Computed values

CO2 on the (10-11) surface of ruthenium by detailed balance with unit sticking on r²SCAN+rVV10//rev-vdW-DF2 (remark: the same calculation in rev-vdW-DF2 missed its lab check on binding energies) => log10 of the thermal desorption rate constant k_des in s⁻¹ at 200 °C 4.4, log10 of the thermal desorption rate constant k_des in s⁻¹ at 300 °C 6.5, log10 of the thermal desorption rate constant k_des in s⁻¹ at 400 °C 8.0